Relaxed structures from a DFT study of SiH3SiH2SiH2 adsorbed on Si-terminated NiSi2(111) precovered with 15.6 Ni per nm²

They can include metastable forms and reference structures, such as a clean host or a free molecule. Learned potentials proposed many of the starting structures, and made any amorphous part.

A slab (H7Ni54Si75), relaxed in rev-vdW-DF2 with the first 54 atoms held:
136
Lattice="11.5344 0 0 -5.7672 9.9891 0 0 0 30" pbc="T T F"
Si 0 2.22 6
Si 3.845 2.22 6
Si 7.69 2.22 6
Si -1.922 5.55 6
Si 1.922 5.55 6
Si 5.767 5.55 6
Si -3.845 8.879 6
Si 0 8.879 6
Si 3.845 8.879 6
Ni 1.922 1.11 6.785
Ni 5.767 1.11 6.785
Ni 9.612 1.11 6.785
Ni 0 4.44 6.785
Ni 3.845 4.44 6.785
Ni 7.69 4.44 6.785
Ni -1.922 7.769 6.785
Ni 1.922 7.769 6.785
Ni 5.767 7.769 6.785
Si 0 0 7.57
Si 3.845 0 7.57
Si 7.69 0 7.57
Si -1.922 3.33 7.57
Si 1.922 3.33 7.57
Si 5.767 3.33 7.57
Si -3.845 6.659 7.57
Si 0 6.659 7.57
Si 3.845 6.659 7.57
Si 1.922 1.11 9.139
Si 5.767 1.11 9.139
Si 9.612 1.11 9.139
Si 0 4.44 9.139
Si 3.845 4.44 9.139
Si 7.69 4.44 9.139
Si -1.922 7.769 9.139
Si 1.922 7.769 9.139
Si 5.767 7.769 9.139
Ni 0 0 9.924
Ni 3.845 0 9.924
Ni 7.69 0 9.924
Ni -1.922 3.33 9.924
Ni 1.922 3.33 9.924
Ni 5.767 3.33 9.924
Ni -3.845 6.659 9.924
Ni 0 6.659 9.924
Ni 3.845 6.659 9.924
Si 0 2.22 10.709
Si 3.845 2.22 10.709
Si 7.69 2.22 10.709
Si -1.922 5.55 10.709
Si 1.922 5.55 10.709
Si 5.767 5.55 10.709
Si -3.845 8.879 10.709
Si 0 8.879 10.709
Si 3.845 8.879 10.709
Si -1.91 3.318 12.297
Si 1.936 3.322 12.279
Si 5.778 3.32 12.28
Si -3.832 6.652 12.285
Si 0.013 6.654 12.286
Si 3.858 6.655 12.284
Si -5.753 9.98 12.28
Si -1.909 9.98 12.292
Si 1.934 9.98 12.281
Ni 0.03 2.201 13.042
Ni 7.685 2.201 13.043
Ni 1.935 5.54 13.036
Ni 5.782 5.538 13.038
Ni -1.909 5.551 13.047
Ni 3.858 8.877 13.037
Ni 3.857 2.22 13.052
Ni -3.84 8.868 13.051
Ni 0.023 8.871 13.05
Si 9.625 1.127 13.91
Si 0.001 4.417 13.915
Si 7.718 4.415 13.918
Si -1.908 7.78 13.937
Si 1.945 7.758 13.944
Si 5.769 7.759 13.946
Si 1.95 1.088 13.963
Si 5.766 1.089 13.965
Si 3.856 4.444 13.954
Si 0.062 2.179 15.399
Si 3.858 2.242 15.381
Si 7.655 2.175 15.403
Si 1.885 5.519 15.358
Si 5.832 5.516 15.36
Si -1.906 5.577 15.405
Si -3.866 8.854 15.404
Si 0.052 8.855 15.407
Si 3.856 8.951 15.362
Ni 2.011 1.065 16.234
Ni 5.709 1.067 16.235
Ni 9.632 1.185 16.153
Ni -0.029 4.385 16.157
Ni 7.761 4.383 16.159
Ni 3.862 4.479 16.223
Ni 2 7.737 16.204
Ni 5.73 7.74 16.208
Ni -1.904 7.814 16.182
Si 3.863 6.677 17.445
Ni 7.659 2.15 17.628
Ni 0.061 2.155 17.625
Ni 3.861 2.333 17.615
Ni 1.868 5.521 17.552
Ni 5.855 5.518 17.553
Ni -1.905 5.599 17.63
Ni -3.923 8.827 17.633
Ni 0.121 8.827 17.636
Ni 3.858 8.988 17.556
Si -1.898 9.951 17.757
Si -1.904 3.317 17.996
Si 1.926 3.343 18.155
Si 5.8 3.341 18.166
Si -3.846 6.664 18.34
Si 0.042 6.666 18.351
Si -5.74 9.957 18.362
Si 1.93 9.954 18.399
Ni 9.629 1.136 18.712
Ni -0.007 4.414 18.696
Ni 7.731 4.412 18.7
Ni -1.903 7.822 18.694
Ni 2.04 1.087 18.816
Ni 5.683 1.088 18.821
Ni 2.128 7.659 18.811
Ni 5.6 7.662 18.805
Ni 3.861 4.693 18.866
Si 3.86 1.899 19.967
Si 3.868 6.661 20.106
H 2.547 0.927 20.345
H 5.173 0.927 20.347
H 2.499 7.667 20.333
H 5.25 7.65 20.331
Si 3.863 3.97 21.018
H 3.87 6.52 21.61
H 2.647 4.169 21.868
H 5.082 4.157 21.867

A slab (H7Ni54Si75), relaxed in rev-vdW-DF2 with the first 54 atoms held:
136
Lattice="11.5344 0 0 -5.7672 9.9891 0 0 0 30" pbc="T T F"
Si 0 2.22 6
Si 3.845 2.22 6
Si 7.69 2.22 6
Si -1.922 5.55 6
Si 1.922 5.55 6
Si 5.767 5.55 6
Si -3.845 8.879 6
Si 0 8.879 6
Si 3.845 8.879 6
Ni 1.922 1.11 6.785
Ni 5.767 1.11 6.785
Ni 9.612 1.11 6.785
Ni 0 4.44 6.785
Ni 3.845 4.44 6.785
Ni 7.69 4.44 6.785
Ni -1.922 7.769 6.785
Ni 1.922 7.769 6.785
Ni 5.767 7.769 6.785
Si 0 0 7.57
Si 3.845 0 7.57
Si 7.69 0 7.57
Si -1.922 3.33 7.57
Si 1.922 3.33 7.57
Si 5.767 3.33 7.57
Si -3.845 6.659 7.57
Si 0 6.659 7.57
Si 3.845 6.659 7.57
Si 1.922 1.11 9.139
Si 5.767 1.11 9.139
Si 9.612 1.11 9.139
Si 0 4.44 9.139
Si 3.845 4.44 9.139
Si 7.69 4.44 9.139
Si -1.922 7.769 9.139
Si 1.922 7.769 9.139
Si 5.767 7.769 9.139
Ni 0 0 9.924
Ni 3.845 0 9.924
Ni 7.69 0 9.924
Ni -1.922 3.33 9.924
Ni 1.922 3.33 9.924
Ni 5.767 3.33 9.924
Ni -3.845 6.659 9.924
Ni 0 6.659 9.924
Ni 3.845 6.659 9.924
Si 0 2.22 10.709
Si 3.845 2.22 10.709
Si 7.69 2.22 10.709
Si -1.922 5.55 10.709
Si 1.922 5.55 10.709
Si 5.767 5.55 10.709
Si -3.845 8.879 10.709
Si 0 8.879 10.709
Si 3.845 8.879 10.709
Si -1.909 3.316 12.292
Si 1.93 3.321 12.283
Si 5.782 3.32 12.274
Si -3.829 6.65 12.282
Si 0.013 6.652 12.29
Si 3.855 6.657 12.282
Si -5.757 9.982 12.28
Si -1.907 9.978 12.285
Si 1.94 9.984 12.293
Ni 0.015 2.202 13.047
Ni 3.863 2.212 13.036
Ni -1.906 5.537 13.05
Ni 1.933 5.543 13.041
Ni 5.781 5.536 13.03
Ni -3.838 8.873 13.039
Ni 3.866 8.875 13.047
Ni 7.694 2.216 13.051
Ni 0.017 8.872 13.051
Si 1.937 1.107 13.939
Si 9.616 1.106 13.937
Si 0.019 4.416 13.934
Si 3.844 4.436 13.934
Si -1.915 7.764 13.925
Si 1.952 7.765 13.933
Si 5.773 7.758 13.944
Si 5.787 1.096 13.959
Si 7.713 4.428 13.961
Si 3.875 2.228 15.347
Si 5.77 5.519 15.331
Si 0.002 2.169 15.409
Si 7.689 2.216 15.41
Si -1.874 5.529 15.396
Si 1.916 5.557 15.387
Si -3.872 8.893 15.368
Si 0.042 8.853 15.401
Si 3.882 8.901 15.414
Ni 1.981 1.126 16.201
Ni 5.765 1.089 16.224
Ni 9.599 1.117 16.184
Ni 0.047 4.376 16.18
Ni 3.825 4.444 16.201
Ni 7.719 4.447 16.228
Ni 5.774 7.716 16.211
Ni -1.937 7.778 16.162
Ni 1.989 7.764 16.18
Ni 5.741 5.515 17.52
Ni 0 2.135 17.64
Ni 7.714 2.207 17.639
Ni 3.858 2.274 17.566
Ni -1.859 5.521 17.61
Ni 1.927 5.551 17.611
Ni -3.901 8.903 17.569
Ni 0.048 8.857 17.619
Ni 3.912 8.917 17.649
Si -3.795 6.657 17.828
Si -1.904 9.955 17.835
Si 1.9 3.321 17.902
Si 5.819 3.297 17.983
Si 3.839 6.692 17.982
Si 7.691 0.006 18.234
Si -1.913 3.324 18.226
Si 0.016 6.652 18.329
Si -5.73 9.95 18.463
Ni 0.038 4.399 18.734
Ni -1.941 7.782 18.661
Ni 1.96 7.767 18.727
Ni 2.028 1.102 18.784
Ni 5.684 1.13 18.843
Ni 9.621 1.105 18.768
Ni 7.64 4.504 18.8
Ni 5.824 7.636 18.808
Ni 3.934 4.502 18.877
Si 3.781 2.05 19.932
Si 5.867 5.569 19.947
H 2.501 0.984 20.295
H 7.447 4.968 20.286
H 6.063 7.242 20.31
H 5.14 1.291 20.417
Si 3.144 4.051 20.939
H 1.661 3.931 21.159
H 5.595 5.364 21.402
H 3.77 4.488 22.222

A slab (H7Ni54Si75), relaxed in rev-vdW-DF2 with the first 54 atoms held:
136
Lattice="11.5344 0 0 -5.7672 9.9891 0 0 0 30" pbc="T T F"
Si 0 2.22 6
Si 3.845 2.22 6
Si 7.69 2.22 6
Si -1.922 5.55 6
Si 1.922 5.55 6
Si 5.767 5.55 6
Si -3.845 8.879 6
Si 0 8.879 6
Si 3.845 8.879 6
Ni 1.922 1.11 6.785
Ni 5.767 1.11 6.785
Ni 9.612 1.11 6.785
Ni 0 4.44 6.785
Ni 3.845 4.44 6.785
Ni 7.69 4.44 6.785
Ni -1.922 7.769 6.785
Ni 1.922 7.769 6.785
Ni 5.767 7.769 6.785
Si 0 0 7.57
Si 3.845 0 7.57
Si 7.69 0 7.57
Si -1.922 3.33 7.57
Si 1.922 3.33 7.57
Si 5.767 3.33 7.57
Si -3.845 6.659 7.57
Si 0 6.659 7.57
Si 3.845 6.659 7.57
Si 1.922 1.11 9.139
Si 5.767 1.11 9.139
Si 9.612 1.11 9.139
Si 0 4.44 9.139
Si 3.845 4.44 9.139
Si 7.69 4.44 9.139
Si -1.922 7.769 9.139
Si 1.922 7.769 9.139
Si 5.767 7.769 9.139
Ni 0 0 9.924
Ni 3.845 0 9.924
Ni 7.69 0 9.924
Ni -1.922 3.33 9.924
Ni 1.922 3.33 9.924
Ni 5.767 3.33 9.924
Ni -3.845 6.659 9.924
Ni 0 6.659 9.924
Ni 3.845 6.659 9.924
Si 0 2.22 10.709
Si 3.845 2.22 10.709
Si 7.69 2.22 10.709
Si -1.922 5.55 10.709
Si 1.922 5.55 10.709
Si 5.767 5.55 10.709
Si -3.845 8.879 10.709
Si 0 8.879 10.709
Si 3.845 8.879 10.709
Si -1.917 3.327 12.275
Si 1.942 3.325 12.282
Si 5.779 3.323 12.285
Si -3.833 6.652 12.288
Si 0.01 6.659 12.292
Si 3.86 6.65 12.292
Si -5.749 9.972 12.282
Si -1.906 9.98 12.283
Si 1.932 9.98 12.281
Ni 0.013 2.213 13.021
Ni 3.858 2.206 13.041
Ni 7.703 2.211 13.037
Ni -1.915 5.538 13.048
Ni 1.935 5.541 13.045
Ni -3.823 8.87 13.044
Ni 3.857 8.871 13.04
Ni 5.783 5.543 13.05
Ni 0.013 8.882 13.051
Si 1.944 1.091 13.926
Si 9.621 1.093 13.924
Si 0.009 4.446 13.932
Si 3.861 4.423 13.93
Si -1.898 7.761 13.936
Si 1.926 7.767 13.932
Si 5.787 7.771 13.929
Si 5.776 1.104 13.963
Si 7.699 4.431 13.966
Si 0.02 2.221 15.298
Si 3.854 2.183 15.387
Si 7.705 2.195 15.354
Si -1.925 5.55 15.397
Si 1.937 5.551 15.393
Si 5.779 5.567 15.398
Si -3.785 8.859 15.406
Si 0.011 8.895 15.426
Si 3.839 8.86 15.387
Ni 1.924 1.081 16.18
Ni 5.791 1.118 16.238
Ni 9.656 1.096 16.186
Ni 0.003 4.436 16.192
Ni 3.865 4.405 16.167
Ni 7.695 4.409 16.238
Ni -1.87 7.747 16.185
Ni 1.917 7.765 16.179
Ni 5.801 7.804 16.168
Ni 0.039 2.201 17.471
Ni 7.737 2.16 17.538
Ni 3.843 2.145 17.606
Ni -1.921 5.556 17.619
Ni 1.929 5.553 17.609
Ni 5.791 5.577 17.611
Ni -3.758 8.873 17.639
Ni 3.839 8.869 17.605
Ni -0.002 8.918 17.667
Si -1.908 3.335 17.846
Si 5.765 3.334 17.914
Si -5.725 9.935 17.878
Si 1.964 3.329 17.982
Si 0.015 6.639 18.187
Si 1.953 9.978 18.194
Si 3.864 6.649 18.257
Si 7.704 6.621 18.285
Si 3.873 0.019 18.4
Ni 3.865 4.407 18.682
Ni 1.933 7.759 18.731
Ni 5.792 7.789 18.708
Ni 1.862 1.142 18.841
Ni 9.72 1.156 18.814
Ni 7.689 4.306 18.803
Ni 0.012 4.35 18.804
Ni -1.896 7.749 18.752
Ni 5.853 1.218 18.852
Si -0.08 2.186 19.789
H 7.846 4.227 20.323
H 6.097 1.086 20.354
H 1.221 1.477 20.417
Si 7.058 2.616 20.371
H 0.011 3.685 20.374
Si 9.069 1.53 21.001
H 6.187 3.126 21.483
H 8.921 0.228 21.731
H 9.752 2.448 21.984

A slab (H7Ni54Si75), relaxed in rev-vdW-DF2 with the first 54 atoms held:
136
Lattice="11.5344 0 0 -5.7672 9.9891 0 0 0 30" pbc="T T F"
Si 0 2.22 6
Si 3.845 2.22 6
Si 7.69 2.22 6
Si -1.922 5.55 6
Si 1.922 5.55 6
Si 5.767 5.55 6
Si -3.845 8.879 6
Si 0 8.879 6
Si 3.845 8.879 6
Ni 1.922 1.11 6.785
Ni 5.767 1.11 6.785
Ni 9.612 1.11 6.785
Ni 0 4.44 6.785
Ni 3.845 4.44 6.785
Ni 7.69 4.44 6.785
Ni -1.922 7.769 6.785
Ni 1.922 7.769 6.785
Ni 5.767 7.769 6.785
Si 0 0 7.57
Si 3.845 0 7.57
Si 7.69 0 7.57
Si -1.922 3.33 7.57
Si 1.922 3.33 7.57
Si 5.767 3.33 7.57
Si -3.845 6.659 7.57
Si 0 6.659 7.57
Si 3.845 6.659 7.57
Si 1.922 1.11 9.139
Si 5.767 1.11 9.139
Si 9.612 1.11 9.139
Si 0 4.44 9.139
Si 3.845 4.44 9.139
Si 7.69 4.44 9.139
Si -1.922 7.769 9.139
Si 1.922 7.769 9.139
Si 5.767 7.769 9.139
Ni 0 0 9.924
Ni 3.845 0 9.924
Ni 7.69 0 9.924
Ni -1.922 3.33 9.924
Ni 1.922 3.33 9.924
Ni 5.767 3.33 9.924
Ni -3.845 6.659 9.924
Ni 0 6.659 9.924
Ni 3.845 6.659 9.924
Si 0 2.22 10.709
Si 3.845 2.22 10.709
Si 7.69 2.22 10.709
Si -1.922 5.55 10.709
Si 1.922 5.55 10.709
Si 5.767 5.55 10.709
Si -3.845 8.879 10.709
Si 0 8.879 10.709
Si 3.845 8.879 10.709
Si -1.901 3.318 12.281
Si 1.938 3.325 12.28
Si 5.777 3.32 12.28
Si -3.835 6.656 12.274
Si 0.019 6.651 12.286
Si 3.855 6.651 12.286
Si -5.754 9.986 12.29
Si -1.912 9.988 12.291
Si 1.938 9.975 12.288
Ni 0.025 2.223 13.047
Ni 3.853 2.225 13.05
Ni 7.707 2.206 13.032
Ni -1.912 5.543 13.031
Ni 5.783 5.543 13.035
Ni -3.834 8.867 13.046
Ni 0.013 8.872 13.045
Ni 1.937 5.531 13.052
Ni 3.86 8.868 13.051
Si 1.941 1.101 13.931
Si 5.765 1.112 13.919
Si 9.648 1.107 13.922
Si 7.699 4.419 13.922
Si 1.935 7.747 13.934
Si -1.909 7.769 13.939
Si 0.016 4.431 13.951
Si 3.861 4.435 13.965
Si 5.777 7.768 13.963
Si -1.927 5.541 15.328
Si 5.788 5.556 15.348
Si 0.07 2.233 15.414
Si 3.823 2.236 15.42
Si 7.712 2.17 15.354
Si 1.945 5.496 15.409
Si -3.832 8.873 15.389
Si 0.015 8.892 15.39
Si 3.848 8.889 15.399
Ni 1.954 1.079 16.181
Ni 5.745 1.134 16.161
Ni 9.691 1.133 16.162
Ni -0.02 4.45 16.215
Ni 7.702 4.391 16.182
Ni 3.907 4.453 16.241
Ni -1.906 7.747 16.201
Ni 1.932 7.716 16.171
Ni 5.778 7.767 16.239
Ni 7.707 2.144 17.548
Ni -1.933 5.512 17.527
Ni 5.83 5.519 17.536
Ni 1.938 5.445 17.64
Ni -3.831 8.903 17.607
Ni 0.015 8.899 17.601
Ni 3.852 8.899 17.613
Ni 0.114 2.241 17.656
Ni 3.782 2.267 17.664
Si -3.827 6.688 17.841
Si -1.862 3.255 17.876
Si 5.773 3.295 17.927
Si 0.039 6.654 17.89
Si 3.842 6.659 17.933
Si -5.75 9.959 18.216
Si -1.906 9.984 18.198
Si 1.938 9.966 18.344
Si 1.939 3.372 18.551
Ni 5.769 1.126 18.695
Ni 9.647 1.121 18.702
Ni 7.782 4.352 18.745
Ni 1.929 7.721 18.681
Ni 1.942 1.096 18.77
Ni 5.778 7.646 18.799
Ni -1.897 7.698 18.773
Ni -0.103 4.505 18.886
Ni 3.977 4.544 18.884
Si -2.055 5.69 19.895
H 7.258 3.63 20.081
H 4.569 4.513 20.337
H -1.792 7.275 20.328
H 5.952 7.806 20.297
H -0.746 4.92 20.441
Si 5.354 6.048 20.396
Si 7.444 5.024 20.941
H 4.541 6.469 21.583
H 7.629 4.307 22.244

A slab (H7Ni54Si75), relaxed in rev-vdW-DF2 with the first 54 atoms held:
136
Lattice="11.5344 0 0 -5.7672 9.9891 0 0 0 30" pbc="T T F"
Si 0 2.22 6
Si 3.845 2.22 6
Si 7.69 2.22 6
Si -1.922 5.55 6
Si 1.922 5.55 6
Si 5.767 5.55 6
Si -3.845 8.879 6
Si 0 8.879 6
Si 3.845 8.879 6
Ni 1.922 1.11 6.785
Ni 5.767 1.11 6.785
Ni 9.612 1.11 6.785
Ni 0 4.44 6.785
Ni 3.845 4.44 6.785
Ni 7.69 4.44 6.785
Ni -1.922 7.769 6.785
Ni 1.922 7.769 6.785
Ni 5.767 7.769 6.785
Si 0 0 7.57
Si 3.845 0 7.57
Si 7.69 0 7.57
Si -1.922 3.33 7.57
Si 1.922 3.33 7.57
Si 5.767 3.33 7.57
Si -3.845 6.659 7.57
Si 0 6.659 7.57
Si 3.845 6.659 7.57
Si 1.922 1.11 9.139
Si 5.767 1.11 9.139
Si 9.612 1.11 9.139
Si 0 4.44 9.139
Si 3.845 4.44 9.139
Si 7.69 4.44 9.139
Si -1.922 7.769 9.139
Si 1.922 7.769 9.139
Si 5.767 7.769 9.139
Ni 0 0 9.924
Ni 3.845 0 9.924
Ni 7.69 0 9.924
Ni -1.922 3.33 9.924
Ni 1.922 3.33 9.924
Ni 5.767 3.33 9.924
Ni -3.845 6.659 9.924
Ni 0 6.659 9.924
Ni 3.845 6.659 9.924
Si 0 2.22 10.709
Si 3.845 2.22 10.709
Si 7.69 2.22 10.709
Si -1.922 5.55 10.709
Si 1.922 5.55 10.709
Si 5.767 5.55 10.709
Si -3.845 8.879 10.709
Si 0 8.879 10.709
Si 3.845 8.879 10.709
Si -1.908 3.322 12.289
Si 1.931 3.322 12.286
Si 5.784 3.324 12.28
Si -3.829 6.65 12.282
Si 0.01 6.648 12.286
Si 3.863 6.656 12.295
Si -5.753 9.985 12.283
Si -1.914 9.979 12.286
Si 1.938 9.986 12.279
Ni 0.018 2.206 13.048
Ni 3.857 2.215 13.032
Ni 7.7 2.212 13.044
Ni -1.911 5.546 13.049
Ni 1.927 5.538 13.042
Ni 5.799 5.534 13.044
Ni -3.838 8.867 13.04
Ni 0.017 8.869 13.034
Ni 3.86 8.894 13.044
Si 1.938 1.094 13.93
Si 5.773 1.099 13.927
Si -0.003 4.422 13.938
Si 3.865 4.454 13.908
Si 5.758 7.75 13.917
Si -1.916 7.768 13.93
Si 1.96 7.757 13.91
Si 9.63 1.121 13.977
Si 7.721 4.428 13.974
Si 3.85 2.273 15.349
Si 0.037 2.192 15.411
Si 7.682 2.201 15.371
Si 1.906 5.521 15.396
Si 5.832 5.522 15.404
Si -1.913 5.573 15.408
Si -3.901 8.834 15.375
Si 0.067 8.833 15.351
Si 3.868 8.927 15.406
Ni 1.977 1.065 16.18
Ni 5.74 1.073 16.185
Ni -0.026 4.406 16.183
Ni 3.876 4.488 16.152
Ni 2.001 7.737 16.154
Ni 5.721 7.722 16.164
Ni -1.917 7.81 16.18
Ni 9.625 1.168 16.256
Ni 7.765 4.397 16.252
Si -1.938 9.961 17.424
Ni 3.842 2.266 17.539
Ni 0.053 8.829 17.543
Ni 0.091 2.145 17.643
Ni 7.624 2.165 17.562
Ni 1.901 5.518 17.614
Ni 5.852 5.521 17.63
Ni -1.922 5.635 17.641
Ni -3.923 8.817 17.582
Ni 3.882 8.944 17.631
Si -1.879 3.332 17.859
Si 3.869 6.654 18.001
Si 5.769 3.308 18.182
Si 1.924 9.974 18.176
Si 1.941 3.293 18.311
Si -0.001 6.662 18.303
Si 0.013 0.013 18.409
Si -3.812 6.632 18.388
Ni -0.016 4.41 18.698
Ni 3.863 4.453 18.689
Ni 5.751 7.741 18.722
Ni 1.961 7.753 18.692
Ni 2.078 1.009 18.813
Ni 5.68 1.042 18.785
Ni 9.554 1.223 18.837
Ni 7.775 4.306 18.833
Ni -1.915 7.919 18.812
Si 3.993 0.057 19.874
H 2.606 0.737 20.383
H 9.395 1.125 20.353
Si 8.344 2.578 20.404
H 7.648 4.224 20.354
H -1.877 8.508 20.385
Si 6.325 1.42 20.946
H 9.195 3.061 21.547
H 6.659 0.223 21.793
H 5.455 2.312 21.786
